Relaxed structures from a DFT study of Na on Sr's site next to interstitial H in SrTiO3 (I4/mcm)

They can include metastable forms, forms that only their symmetry keeps from distorting, and reference structures, such as a clean host or a free molecule. Many lattices were held, and may come from another functional. Learned potentials proposed many of the starting structures, and made any amorphous part.

A supercell with the defect (1 H, 1 Na, 78 O, 25 Sr and 26 Ti atoms), relaxed in r2SCAN:
131
Lattice="11.0356 -5.5178 0 8.2767 8.2767 3.913 -2.7588 2.759 11.7386" pbc="T T T"
Ti 11.033 -5.503 0.011
O 8.181 -2.779 1.945
O 5.568 -0.084 1.942
O 11.103 -0.068 1.944
O 2.668 2.758 1.944
Sr 11.03 -2.761 1.973
Sr 2.747 -0.002 1.959
Sr 8.271 -0.011 1.956
Sr 5.505 2.755 1.961
O 9.727 -4.092 3.832
O 4.196 1.415 3.817
O 9.705 1.407 3.82
O 15.222 1.406 3.831
O 9.7 6.916 3.841
Ti 8.272 -2.775 3.935
O 4.024 -1.336 3.876
O 9.562 -1.342 3.859
Ti 5.504 -0.007 3.935
Ti 11.035 -0.006 3.92
O 1.447 1.247 3.924
O 6.952 1.27 3.909
O 12.469 1.273 3.923
Ti 2.755 2.748 3.913
Ti 8.271 2.756 3.932
Ti 13.796 2.756 3.925
O 4.053 4.17 3.869
O 9.578 4.164 3.871
O 15.098 4.161 3.875
Ti 5.517 5.519 3.925
Ti 11.029 5.513 3.927
O 6.944 6.799 3.927
O 6.801 -1.499 3.968
O 12.322 -1.496 3.978
O 6.815 4.035 3.976
O 12.336 4.035 3.957
O 8.334 -2.816 5.85
O 5.442 0.003 5.847
Sr 8.261 -0.028 5.774
Sr 13.809 -0.012 5.838
Sr 11.032 2.752 5.842
Sr 8.269 5.536 5.846
Sr 11.036 -2.791 5.866
Sr 2.768 -0.019 5.886
O 10.941 0.006 5.858
O 2.822 2.682 5.854
Sr 5.504 2.747 5.856
O 8.34 2.674 5.858
O 13.842 2.69 5.858
Sr 16.546 2.761 5.871
O 5.428 5.518 5.855
O 10.956 5.499 5.856
Sr 13.789 5.514 5.873
O 8.323 8.203 5.859
O 6.984 -1.315 7.714
O 1.495 4.206 7.714
O 6.988 4.233 7.718
O 12.5 4.202 7.745
O 9.769 -1.514 7.819
Ti 11.149 -0.093 7.84
O 1.284 1.439 7.787
O 6.773 1.474 7.766
O 12.232 1.469 7.773
Ti 2.818 2.701 7.842
Ti 13.769 2.77 7.843
O 9.766 3.933 7.822
O 4.242 3.994 7.838
O 15.244 4 7.846
Ti 5.472 5.549 7.846
Ti 11.026 5.508 7.84
O 6.765 6.966 7.793
Ti 8.268 8.265 7.839
Ti 8.299 -2.723 7.87
Ti 5.586 -0.008 7.875
O 4.037 1.248 7.883
O 9.454 1.155 7.947
O 15.025 1.228 7.875
Ti 8.198 2.848 7.85
O 9.529 6.736 7.87
H 8.816 0.475 8.203
O 8.199 -2.792 9.769
O 5.557 -0.065 9.769
O 11.169 -0.089 9.767
Sr 2.76 -0.021 9.801
Sr -0.011 2.746 9.816
Sr 5.519 2.737 9.826
Sr 11.009 2.727 9.804
O 13.702 2.738 9.762
O 2.677 2.763 9.764
O 8.17 2.829 9.767
O 5.569 5.45 9.765
O 11.071 5.445 9.762
Sr 2.776 5.5 9.836
Sr 8.267 5.531 9.828
Sr 13.791 5.51 9.802
Sr 5.512 8.287 9.815
O 8.204 8.266 9.767
Na 8.164 -0.07 10.24
O 9.699 1.405 11.647
O 9.597 -1.37 11.717
Ti 11.019 0.001 11.727
O 1.424 1.279 11.746
O 4.177 1.397 11.655
Ti 8.277 2.748 11.739
O 4.066 4.163 11.707
O 9.577 4.171 11.71
O 15.083 4.189 11.689
O 12.494 6.779 11.741
O 4.189 6.932 11.653
O 9.721 6.942 11.664
O 6.82 -1.478 11.807
Ti 5.516 0.005 11.761
O 6.921 1.305 11.784
O 12.462 1.281 11.766
Ti 2.745 2.757 11.764
Ti 13.796 2.766 11.755
O 1.309 4.037 11.811
O 12.327 4.03 11.783
O 6.819 4.051 11.812
Ti 5.523 5.513 11.767
Ti 11.047 5.519 11.755
O 6.955 6.799 11.751
Ti 8.275 8.287 11.759
O 6.808 9.548 11.784
Sr 11.031 2.748 13.693
O 13.852 2.701 13.682
O 5.43 5.527 13.683
Sr 8.277 5.504 13.697
O 10.965 5.513 13.681
Sr 13.804 5.52 13.712
O 8.326 8.219 13.681
Sr 5.512 8.274 13.702

A supercell with the defect (1 Na, 78 O, 25 Sr and 26 Ti atoms, charge -1), relaxed in r2SCAN:
130
Lattice="11.0356 -5.5178 0 8.2767 8.2767 3.913 -2.7588 2.759 11.7386" pbc="T T T"
O 8.385 -2.753 1.993
Sr 11.041 -2.779 1.969
Sr 2.748 -0.033 1.967
O 5.414 -0.002 1.99
Sr 8.277 -0.012 1.972
O 10.933 -0.003 1.993
Sr 5.52 2.738 1.97
O 2.868 2.76 1.99
O 6.827 6.973 3.848
Ti 8.287 -2.787 3.924
O 6.956 -1.324 3.876
O 12.475 -1.322 3.874
Ti 5.516 -0.027 3.92
Ti 11.033 -0.014 3.914
O 1.33 1.437 3.877
O 6.847 1.433 3.868
O 12.361 1.437 3.871
Ti 2.757 2.736 3.918
Ti 13.799 2.74 3.917
Ti 8.274 2.755 3.922
O 6.946 4.181 3.852
O 12.478 4.198 3.878
Ti 5.539 5.493 3.933
Ti 11.012 5.488 3.929
Ti 8.279 8.219 3.938
O 9.607 -4.188 4.02
O 4.197 -1.431 4.026
O 9.715 -1.434 4.028
O 4.091 1.329 4.02
O 9.605 1.321 4.022
O 15.12 1.325 4.02
O 4.197 4.088 4.021
O 9.731 4.066 4.002
O 15.235 4.083 4.029
O 9.611 6.849 4.004
Na 8.273 5.432 5.811
O 8.174 -2.765 5.906
Sr 11.038 -2.783 5.877
Sr 2.76 -0.015 5.878
O 5.626 0.004 5.904
Sr 8.277 -0.014 5.88
O 11.148 0.004 5.905
Sr 13.801 -0.014 5.88
O 8.174 2.728 5.903
Sr 16.566 2.728 5.881
O 2.661 2.761 5.904
Sr 5.527 2.752 5.876
Sr 11.028 2.751 5.878
O 13.691 2.754 5.905
O 5.611 5.517 5.903
O 11.174 5.524 5.904
Sr 13.801 5.497 5.883
O 8.18 8.313 5.903
Ti 8.274 -2.779 7.841
O 9.605 -1.324 7.782
Ti 5.523 -0.009 7.833
Ti 11.031 -0.014 7.828
O 4.2 1.439 7.786
O 9.714 1.433 7.787
O 15.231 1.432 7.787
Ti 13.796 2.738 7.833
Ti 2.763 2.75 7.832
Ti 8.275 2.766 7.803
O 4.088 4.196 7.787
O 9.616 4.181 7.799
O 15.125 4.192 7.783
Ti 5.549 5.499 7.806
Ti 11.011 5.494 7.803
O 9.731 6.97 7.819
Ti 8.28 8.224 7.809
O 6.845 -1.433 7.931
O 1.44 1.327 7.935
O 6.956 1.324 7.939
O 12.472 1.326 7.94
O 1.329 4.085 7.934
O 12.366 4.087 7.931
O 6.832 4.068 7.959
O 6.935 6.865 7.962
O 8.386 -2.752 9.817
Sr 2.753 -0.015 9.798
O 5.415 -0.001 9.817
Sr 8.279 -0.017 9.795
O 10.934 -0.001 9.816
Sr 0 2.739 9.796
Sr 5.52 2.743 9.796
Sr 11.038 2.745 9.787
O 2.867 2.761 9.816
O 8.388 2.76 9.821
O 13.904 2.765 9.818
Sr 2.769 5.502 9.789
O 5.419 5.518 9.82
Sr 8.278 5.502 9.773
O 10.938 5.511 9.82
Sr 13.789 5.5 9.788
Sr 5.522 8.258 9.793
O 8.382 8.284 9.82
O 6.958 -1.316 11.7
Ti 5.531 -0.026 11.748
Ti 11.032 -0.03 11.743
O 1.325 1.441 11.697
O 6.843 1.44 11.7
O 12.363 1.44 11.697
Ti 2.756 2.729 11.747
Ti 8.284 2.741 11.733
O 1.444 4.2 11.697
O 6.963 4.199 11.699
O 12.479 4.199 11.704
Ti 5.519 5.495 11.736
Ti 11.038 5.502 11.733
O 6.845 6.956 11.703
O 12.363 6.956 11.698
Ti 8.279 8.26 11.738
O 6.957 9.714 11.705
O 9.72 -1.435 11.845
O 4.085 1.325 11.845
O 9.605 1.323 11.849
Ti 13.793 2.736 11.753
O 4.199 4.083 11.849
O 4.088 6.843 11.847
O 9.605 6.842 11.842
O 9.719 4.081 11.854
O 15.235 4.083 11.854
Sr 11.043 2.743 13.712
O 13.693 2.757 13.729
O 5.628 5.515 13.73
Sr 8.279 5.505 13.703
O 11.143 5.524 13.731
Sr 13.796 5.504 13.707
Sr 5.521 8.257 13.716
O 8.183 8.275 13.732
